Calculated properties

| formula | symmetry | case | functional | remark | result |
|---|---|---|---|---|---|
| O_i near the a-HfO2/a-In3GaZn2O8 interface | - | interface 1, 1.0 Å into a-HfO2, bonds to 2 Hf + 1 O + 1 Zn (q = +2) and to 1 Hf + 1 In + 1 Zn (q = -2) | TASK | one site in one model; a metastable level in HSE06; the same calculation in HSE06 missed its lab check | 0/-1 CTL referenced to the VBM of amorphous In3GaZn2O8 0.65 eV |
| free-standing (100) slab of antipolar orthorhombic (Pbca) Hf0.5Zr0.5O2 with 4 cation layers | - | orientation given in the axes of a 10.0 × 5.2 × 5.1 Å cell, Hf planes alternating with Zr planes, both faces clean | LDA on r2SCAN+rVV10 geometries | not checked against measurements; it may have no barrier to the lower form; only metastable | surface energy per unit area (mean of both faces) 2.04 J/m^2; excess energy over the monoclinic bulk crystal (space group P21/c) 872.9 meV per cation; absolute electrostatic potential energy difference between the vacuum regions on either side of the slab 0.00 eV |
| tungsten vacancy near the interface of amorphous HfO2 on monolayer WSe2 | - | depth 3.2 Å in the WSe2 monolayer from interface 1, 6 Se neighbours | HISS | one site in one model; shallow levels aren't counted; the carrier is trapped on other atoms nearby; the defect moves or rebonds away from this site; a broken-symmetry spin state | stable charge state with the Fermi level at the VBM of monolayer WSe2 2 e; stable defect charge at EC − EF = 0 in 1L WSe2 -4 e |
| an O vacancy near the interface of amorphous Al2O3 on monolayer WSe2 | - | 1.7 Å into the amorphous Al2O3 from interface 1, total charge 0, reaction: the O vacancy + H2 → 2 H on its cations | RPBE | one path at one site in one model; may include a change elsewhere in the stack; not checked against measurements | ΔE‡ (forward) 0.88 eV; backward barrier 1.72 eV; energy difference between final and initial states, E_f − Ei -0.85 eV |
| β-gallium oxide | - | Fe substituting for Ga complexed with Li substituting for Ga (FeGa–LiGa), charge-state-specific ground-state geometry | DD-r2SCAN | the supercell may bias an open shell's anisotropy; not checked against measurements | dE_f/dε for biaxial strain in the (001) plane, tension positive, q = 0 17 meV/%; strain coefficient of the formation energy for uniaxial stress along [100], tension positive, charge state q = 0 23 meV/% |
| Zr(NEtMe)4 adsorbed on 4H-SiC(0001), with one H on each top Si atom | - | molecular adsorbate, areal density 0.64 nm⁻² | r2SCAN+rVV10 | - | nearest nonbonded approach of adsorbate H to surface H 2.27 angstrom |
| barium titanate (BaTiO3) | P4mm, no. 99 | decohesion between adjacent (100) planes, tetragonal perovskite structure, cleaved between planes 1.99 Å apart, Ti-O termination on one side and Ba-O on the other | DFT-r2SCAN | in r2SCAN the structure is unstable, or nearly so, even before it's strained; on a k-mesh that may miss the band edges | calculated bandgap at a rigid opening displacement of 1.4 Å 1.56 eV; calculated bandgap at a rigid opening displacement of 1.9 Å 1.52 eV; calculated bandgap at a rigid opening displacement of 2.6 Å 1.58 eV; calculated bandgap at a rigid opening displacement of 3.6 Å 1.72 eV |
| gas-phase reaction Mn(OAc)2 → Mn(OAc) + OAc | - | - | PBE0-D3(BJ) | not checked against measurements | ΔrS(298 K, 1 bar) 171 J/(mol K) |
| surface reaction Ni(CH3N(CH3)CH2CHN(CH3)CH3)_ads → Ni_ads + CH3N(CH3)CH2CHN(CH3)CH3_ads on Ni(111) | - | - | optB88-vdW//rev-vdW-DF2 | the same calculation in rev-vdW-DF2 missed its lab check | activation barrier relative to the adsorbed reactant 0.99 eV |
| gaseous SnH2Br | - | name: bromodihydridotin | binary-encounter-Bethe (BEB) theory on G0W0 levels//ωB97X-D3(BJ) | not checked against measurements | total electron-impact ionization cross section Q_ion(70 eV) 9.59 Å²; total electron-impact ionization cross section Q_ion(100 eV) 8.73 Å²; total electron-impact ionization cross section Q_ion(200 eV) 6.30 Å²; total electron-impact ionization cross section Q_ion(500 eV) 3.43 Å²; total electron-impact ionization cross section Q_ion(1000 eV) 2.02 Å² |
| monoclinic ZrO2 (P21/c) alloyed with Ge and Sn at 6.25% and 6.25% of the metal sites, respectively | - | cell and ions relaxed to zero stress, single Zr28Ge2Sn2O64 SQS cell | r2SCAN+rVV10 | - | cell angle beta 98.4 deg; cell volume normalised by the number of cation sites 34.92 Å^3 |
| bare AlN(10-10) | - | N atom (bonded to 2 C and Hf) of intact adsorbed Hf(NEtMe)4, coverage 0.59 per nm² | HSE06 ΔSCF on r2SCAN+rVV10 geometries | not checked against measurements; partly dissociated, with a bond stretched by over 18%; at best metastable, as a reacted form is lower | EB(N 1s) − EB(N 1s of N bonded to 2 C and one Hf in gaseous TEMAH) 0.17 eV |
| CH3OH* + F* → CH3O* + HF* on Pt(111) | - | - | harmonic transition-state theory on rev-vdW-DF2 | this method missed its lab check on barriers | log10 of the backward rate constant in site⁻¹ s⁻¹ at 300 °C and unit coverages 11.4 |
| Mg at the coincidence interface of Ru(0001) with O-terminated α-quartz SiO2(0001) | - | one solute atom per 0.82 nm², matched at 13:4 surface cells, rotated by 13.9°, SiO2 strained by -0.9% and -0.9% | DFT-r2SCAN | not checked against measurements; an idealized interface, with no sites tried inside the SiO2; a lower, rearranged form isn't counted | min E_seg vs. substitutional solute in bulk Ru (E_seg < 0: segregation favored) -3.69 eV |
| a shorted capacitor of polar (Pca21) Hf0.5Zr0.5O2 (001) between Ti-ended TiN(111) electrodes | - | 8 cation planes thick, ordered alloy, rock-salt TiN strained to fit the film, abrupt single-domain model, polarization counted from cubic fluorite, with Ta in place of all the outermost cations and 1/2 O added for each outermost cation at its top interface, polarized toward the top interface | RPBE on r2SCAN+rVV10 geometries | not checked against measurements | out-of-plane electric field E_film (negative if opposed to the polarization P) 1.2 MV/cm |
| substitutional zinc (Zn_Al) near the interface in an amorphous Al2O3-on-InGaZnO4 stack, both layers amorphous | - | 2.0 Å into the amorphous Al2O3 from interface 2, at a site bonded to 4 O, Fermi level at the VBM of amorphous InGaZnO4, against hcp Zn and fcc Al | DFT-HSE06 | one site in one model; not converged with the cell's size; a hybrid's energy for a metal is a doubtful reference; not checked against measurements | formation energy, charge state +1 5.14 eV |
| bare monoclinic ZrO2(-111) | - | ordered monolayer of the sulfonic acid C10H5F17O3S (R-SO3H → RSO3* + H*, R = 1H,1H,2H,2H-perfluorodecyl, H* on a surface anion), 3.38 molecules per nm², 3 per cell | optB88-vdW on rev-vdW-DF2 geometries | not checked against measurements | reaction energy per molecule relative to the uncoated surface and gas-phase molecules (negative = favorable) -3.93 eV |
| silicon (Si) | - | Au substitutional complexed with Na at an interstitial site (Au_{Si}–Na_{i}), charge -1, spin 1/2, about C1 symmetry, nucleus: Si with 3 Si at 2.32 to 2.40 Å, 1 Au at 2.46 Å and 1 Na at 2.76 Å, 3.85 Å from the atom with the most spin | r2SCAN on HSE06 geometries | - | site spin magnetisation (Voronoi-cell integration) 0.069 electrons |
| gaseous BMe2Br | - | name: bromodimethylborane | binary-encounter-Bethe (BEB) theory on G0W0 levels//ωB97X-D3(BJ) | this method missed its lab check | maximum total ionisation cross section by electron impact 12.6 Å² |
| ruthenium (Ru) | P6_3/mmc, no. 194 | substitutional Ti-S pair (both on Ru sites), supercell, N_sites = 96 | RPBE on rescaled r2SCAN geometries | not checked against measurements; only an order of magnitude, with no vibrational entropy | equilibrium log₁₀[c_pair/(c1 c2)] in dilute solution at 100 °C (c1 and c2 for unpaired atoms, all concentrations per host atom) 4.7; equilibrium log₁₀[c_pair/(c1 c2)] in dilute solution at 400 °C (c1 and c2 for unpaired atoms, all concentrations per host atom) 3.0 |
| alpha-Al2O3 | R-3c | Hg on Al's site, net spin 1 μB at charge -2 and 0 μB at charge -3 | DFT-HSE06 | such values missed their lab check | lattice relaxation energy in charge state -2, starting from the relaxed structure of charge state -3 1.41 eV; mean number of phonons emitted (Huang–Rhys factor) on relaxing in charge state -2 from the charge -3 geometry 31; effective phonon energy at charge -2, -2/-3 configuration coordinate 38 meV; lattice relaxation energy in charge state -3, starting from the relaxed structure of charge state -2 1.28 eV; mean number of phonons emitted (Huang–Rhys factor) on relaxing in charge state -3 from the charge -2 geometry 28; effective phonon energy at charge -3, -2/-3 configuration coordinate 36 meV |
| amorphous indium zinc oxide with an atomic In:Zn ratio of 2:1 | - | O atom (neighbours Zn at 1.95 Å (which has 4 O), Zn at 1.99 Å (4 O), In at 2.14 Å (5 O), In at 2.52 Å (6 O); 3.9 Å from the defect) at an O vacancy (charge +2; the missing O was bonded to 4 In; nearest metals In at 2.3 Å, In at 2.4 Å, In at 2.5 Å, In at 2.8 Å and Zn at 3.4 Å) | DFT-r2SCAN | not checked against measurements; a learned potential made the glass; without the cell's charged background, about 0.2 eV higher per unit of positive charge; with the core hole its sign may differ | initial-state O 1s core-level shift (CLS) from the mean O binding energy in the defect-free film 0.21 eV; initial-state oxygen 1s core-electron binding energy minus that of the same atom without the defect 0.57 eV |
| bond-switch-generated a-SiO2 of normal density | - | one Xe atom, at one cell's bottleneck, in a ring of 7 Si and 7 O atoms, centred 2.21 Å from the nearest atom of the undisturbed glass, closest contact Xe to O 2.74 Å | rev-vdW-DF2 on r2SCAN+rVV10 geometries | not checked against measurements; the glass is a bond-switching model | activation energy of permeability (peak of the lowest-barrier path across the glass, gas-phase reference) 2.24 eV; migration energy Em (deepest site to the peak of the lowest-barrier path across the glass) 2.62 eV |
| zinc-blende AlAs | F-43m | C on As's site next to a vacancy of As, charge 0, Cs symmetry, local vibrational mode: the 2nd highest of 11 found about its light atoms | DFT-r2SCAN | the defect has a further local mode, which wasn't calculated | proportion of the vibrational mode's kinetic energy localised on the carbon of the defect 0.83; fraction of the mode's kinetic energy on an Al atom 2.04 Å from the defect's C (larger fraction of 2 such atoms) 0.07; kinetic energy distribution (KED) fraction for the more weakly contributing of 2 Al atoms located 2.04 Å from the defect C 0.07; tilt of the defect C atom's oscillation direction away from ⟨110⟩ 0 deg |